Calculated properties

Within DFT (r2SCAN), a Ga atom (bonded to 4 O; 3.71 Å from the defect) at an O vacancy holding one H (charge -1; as H on metal; the missing O was bonded to 2 In, 1 Ga and 1 Zn; nearest metals In at 1.3 Å, In at 2.1 Å, Ga at 2.3 Å, Zn at 2.7 Å and Ga at 3.4 Å) in amorphous InGaZnO4 generated with a cooling rate of 3 K/ps (remark: not checked against measurements; a learned potential made the glass; metals trap two of the electrons, and in HSE06 such forms are almost never as stable as charge +1; without the cell's charged background, about 0.2 eV higher per unit of positive charge; with the core hole its sign may differ) is found to have an initial-state Ga 1s binding-energy shift (relative to its element's mean in the defect-free film) of 0.11 eV and an initial-state Ga 1s binding-energy shift (relative to the same atom without the defect) of 0.20 eV. Within transition-state theory on optB88-vdW//r2SCAN+rVV10, tetrakis(dimethylamido)hafnium adsorbed on a full inhibitor layer of bis(dimethylamino)dimethylsilane (bound by SiMe2(NMe2)2 + H* → SiC4H12N* + C2H7N; 2.3 per nm²), less one molecule per cell, on m-ZrO2(-111) hydroxylated with 4.5 bridging OH nm⁻² (A = 1.33 nm² per cell) (remark: not checked against measurements; with estimated vibrations) is found to have a Arrhenius activation energy of molecular desorption (250 °C) of 1.87 eV, a log10 of the rate constant of molecular desorption in s⁻¹ (150 °C) of 2.9, a log10 of the rate constant of molecular desorption in s⁻¹ (250 °C) of 7.1 and a log10 of the rate constant of molecular desorption in s⁻¹ (350 °C) of 10.0. The etch step (*O)3SiF + HF(g) → (*O)2SiF2 + *OH (HF breaking the Si-O back bond) on α-cristobalite SiO2(101) with 4.9 F per nm² (1.63 nm² cell) was studied in r2SCAN+rVV10 (remark: not checked against measurements), where its adsorption energy before reaction (negative if bound) equals -0.27 eV, its reaction energy (from the separated reactants to the product) equals 0.03 eV and its reaction energy (from the separated reactants to the product, at the best site found) equals -0.40 eV. the Σ57 [-111](871) symmetric tilt GB in body-centered cubic tungsten was studied in RPBE (remark: not checked against measurements), where its work of separation equals 4.60 J/m². Within rev-vdW-DF2, substitutional I at the Sc site 0.2 Å below the Al/Sc-terminated Al3Sc(111) surface (iodine relaxes away from the ideal site) (remark: this method missed its lab check on pure metals) is found to have a substitution energy (I taken from gaseous HI minus ½ H2, Sc returned to solid Sc) of 0.48 eV and a segregation energy (from the like site 4.9 Å deep, negative if this site is favored) of -4.52 eV. Within RPBE//rev-vdW-DF2, CH3CH(CH3)CH2CH(CH3)CH3* → CH3CH(CH3)CH2C(CH3)CH3* + H* on Ru(10-15) is found to have an energy of the transition state relative to the gas-phase reactant of 1.15 eV. a polar o-phase (Pca21) Hf0.5Zr0.5O2 (001) layer between two grounded Si-terminated CoSi2 (001) contacts (thickness 10 cation planes, ordered alloy, CoSi2 (fluorite structure) strained to the film, abrupt single-domain model, P relative to cubic fluorite) was studied in RPBE on r2SCAN+rVV10 geometries (remark: the same calculation in r2SCAN+rVV10 missed its lab check; the electrode is strained by up to 5.1%; includes any change in the interface's bonding), where its change in the electron barrier on polarization switching (pointing away from the electrode minus toward it) equals 0.04 eV. Within a collision-limit estimate on r2SCAN-D4//PBE0-D3(BJ), the gas-phase reaction SbMe3 → SbMe2 + Me (remark: not checked against measurements) is found to have a log10 of an upper bound on the high-pressure rate constant in s⁻¹ (200 °C) of -6.7, a log10 of an upper bound on the high-pressure rate constant in s⁻¹ (300 °C) of -2.4 and a log10 of an upper bound on the high-pressure rate constant in s⁻¹ (400 °C) of 0.7. Within binary-encounter-Bethe (BEB) theory on Hartree-Fock orbitals with an ωB97M-V threshold, gaseous CoCp(C2H4) (name: (cyclopentadienyl)(ethylene)cobalt) (remark: not checked against measurements; Hartree-Fock's electronic state may differ from DFT's) is found to have an electron-impact ionization rate coefficient (Maxwellian electrons, kT = 2 eV) of 9.2e-16 m³/s, an electron-impact ionization rate coefficient (Maxwellian electrons, kT = 3 eV) of 5.5e-15 m³/s, an electron-impact ionization rate coefficient (Maxwellian electrons, kT = 5 eV) of 2.9e-14 m³/s and an electron-impact ionization rate coefficient (Maxwellian electrons, kT = 10 eV) of 1.3e-13 m³/s. Within hybrid DFT (HSE06), interstitial Cu in rutile TiO2 (P42/mnm) (with the pure elements as reservoirs) (remark: a lower state may be missing; not checked against measurements) is found to have a formation energy with Fermi level in mid gap of 0.16 eV, a most stable charge with Fermi level in mid gap of 2 e, a formation energy with Fermi level at valence band top (charge +3) of -4.10 eV, a formation energy with Fermi level at valence band top (charge +2) of -3.25 eV, a formation energy with Fermi level at valence band top (charge +1) of -0.60 eV and a formation energy with Fermi level at valence band top (charge 0) of 2.61 eV. A Hf atom (in C5H5Hf; bonded to 5 C, and to 3 O of the surface) of the adsorbed product of the step O-H* + (O)2Hf(C5H5)(NMe2)* → (O)3Hf(C5H5)* + HNMe2 (earlier: HfCp(NMe2)3 binds at O-H and loses NMe2 as HNMe2, then the grafted group loses NMe2 as HNMe2 to another O-H) on hydroxylated (-111) surface of monoclinic HfO2 with 2.3 terminal and 2.3 bridging OH groups per nm² (adsorbed at an areal density of 0.76/nm²) was studied in HSE06 ΔSCF on r2SCAN+rVV10 geometries (remark: not checked against measurements; the product may have lower forms; less sure for a transition metal in a compound), where its core-level Hf 4f7/2 binding-energy shift (relative to Hf bonded to 3 N and 5 C in gaseous HfCp(NMe2)3) equals 0.82 eV. The reaction Si-H* + HfCl4 → Si-HfCl3* + HCl on β-Si3N4(0001) surface terminated with 6.0 Si-H and 6.0 NH groups per nm² (1.50 nm² supercell, gas pressure 10 Pa) was studied in transition-state theory on rev-vdW-DF2//r2SCAN+rVV10 (remark: this method missed its lab check on sticking probabilities; with estimated vibrations), where its log10 of the rate constant of the reaction from the adsorbed state in s⁻¹ (250 °C) equals -9.8. interstitial H near the interface of SiO2 on Si(001) under 1.5% biaxial compression (on the a-SiO2 side, 5.7 Å from interface 1, bonds: 1 O at charge +1, 1 Si at charge -1) was studied in hybrid DFT (HSE06) (remark: one site in one model; this method missed its lab check; includes rebonding), where its mass-weighted displacement ΔQ between the charge states (+1/-1) equals 6.2 amu^½ Å. Within r2SCAN+rVV10, wurtzite GaN doped with Hf (18.8% of cation sites), charge-compensated by cation vacancies (6.25% of cation sites) (relaxed lattice parameters and positions (zero stress), one Ga36Hf9N48 SQS, no configurational averaging) is found to have a volume per cation site of 23.74 Å³, a c/a ratio of 1.580 and a mean internal parameter u of 0.3948. diffusion of subsurface O toward the stepped Ir(211) surface (O coverage 9.6 atoms/nm² (7 per cell), most weakly bound atom moving from its most stable subsurface site (depth ≤ 2.15 Å) to its most stable surface site, the rest staying adsorbed) was studied in r2SCAN+rVV10 + harmonic transition-state theory on rescaled rev-vdW-DF2 geometries and vibrations (remark: not checked against measurements; metastable, as a structure with another adatom moved lies lower; rough, as the saddle is mainly a motion of other atoms; the saddle leads to a state with another adatom moved), where its log10 of the rate constant in s⁻¹ (200 °C) equals 12.2, its log10 of the rate constant in s⁻¹ (300 °C) equals 12.4 and its log10 of the rate constant in s⁻¹ (400 °C) equals 12.5. Within PBEsol (partly with r2SCAN force constants) + T-matrix and Boltzmann transport, Ir on Si's site in diamond cubic Si (Fd-3m) (charge +1, no free-carrier scattering, 1e20 defects/cm³) (remark: the same calculation in r2SCAN missed its lab check on dopants that give free carriers; from a small supercell, whose images affect the defect strongly) is found to have a lattice thermal conductivity at 300 K (with only the defect's mass change) of 51.0 W/(m K) and a lattice thermal conductivity at 300 K (with only the defect's force-constant change) of 104 W/(m K). Ti(NH3)I adsorbed on N/Ti-terminated TiN(100) was studied in RPBE//rev-vdW-DF2 (remark: the same calculation in rev-vdW-DF2 missed its lab check), where its formation energy (against Ti(s), HI(g), NH3(g) and H2(g)) equals -0.93 eV. Within r2SCAN+rVV10, a freestanding Hf0.5Zr0.5O2 membrane with (011) faces and 8 cation layers, derived from the polar oIII polymorph (Pca2_1) ([001] polar axis, alternating Hf/Zr cation planes, OH⁻ adsorption on the positive face and H⁺ adsorption on the negative face, 1 of each per 75 Å² (1×2) cell) (remark: not checked against measurements; sensitive to the arrangement of H; the k-mesh can miss a band edge) is found to have an electron affinity (from the bulk band edge, polarization's positive face) of 2.03 eV and an electron affinity (from the bulk band edge, polarization's negative face) of 2.67 eV. Within PBE0-D3(BJ)//ωB97X-D3(BJ), the reaction of MoO2Br2 with N2H4 to form MoO2(NH2NH)Br and HBr in the gas phase (remark: the same calculation in ωB97M-V missed its lab check on activation energies) is found to have a transition-state enthalpy at 298 K (relative to the separated reactants, singlet path, step 2 of 2) of -11.8 kJ/mol. Within r2SCAN on r2SCAN+rVV10 geometries, the reaction Si-CH3 + H2O → Si-OH + CH4 of one molecule with one Si-CH3 bond in hydrogenated amorphous SiCN with 39 atomic percent hydrogen (simulated as Si36N22C28H54) (at a typical Si–C linkage of 1.87 Å, target Si bonded to 2 N and 2 C, leaving C to 3 H and 1 Si, with Si–C–X angles of 110°, 111° and 113°) (remark: barely checked against measurements; the glass is a bond-switching model; probably about 0.2 eV too low, to judge by coupled cluster on molecules) is found to have a transition-state energy (relative to the free gas and the empty glass) of 2.05 eV and an activation barrier (from the molecule's lowest state beside the bond) of 2.53 eV. Within r2SCAN + harmonic transition-state theory on rescaled RPBE geometries and vibrations, N hopping between interstitial positions in Fe (elemental iron) (Im-3m) (ferromagnetic, 1 bar N2, assuming a dilute solution and no compound formation) (remark: the same calculation in RPBE missed its lab check on diffusivities; this functional tends to overestimate metals' moments; beyond the dilute limit, so only a formal value) is found to have a log10 of the permeability in atoms/(m s) (100 °C) of 9.3 and a log10 of the permeability in atoms/(m s) (400 °C) of 13.2.